{"formula": "Sr₂Ca₂Bi₂Se", "sg": "No. 139", "case": "pressure: 2 GPa", "xc": "OFR2", "strong-absorption onset (α = 10 μm⁻¹) [eV]": 1.490, "R at 589 nm [%]": 39.38, "refractive index at a wavelength of 589 nm": 3.902, "optical constant k at λ = 589 nm": 1.310, "refractive index at a wavelength of 193 nm": 0.917, "optical constant k at λ = 193 nm": 1.423}
{"formula": "zinc-blende GaSb", "xc": "PBEsol", "polycrystalline transverse sound velocity [km/s]": 2.354, "Debye temperature Θ_D from the average sound velocity [K]": 254.6, "measured": "transverse speed of sound = 2.52 km/s, Debye temperature = 265.5 K (sphalerite, from elastic constants, from elastic moduli, at 0 K)"}
{"formula": "ordered NbMo₀.₅W₀.₅Se₄", "sg": "No. 6", "case": "under biaxial strain of +2% in the (001) plane", "xc": "GFN1-xTB (tight binding)", "remark": "doubtful: it relaxed to a cell whose proportions differ from the given one's by over 8%", "density of states N(E) averaged over approximately E_F ± 0.4 eV [states/eV per atom]": 0.578, "strain energy per atom [meV atom⁻¹]": 6.733, "avg. in-plane stress (+ = tension) [GPa]": 2.788}
{"formula": "Lu₄P₃Bi", "sg": "No. 221", "xc": "r2SCAN", "incompressibility [GPa]": 81}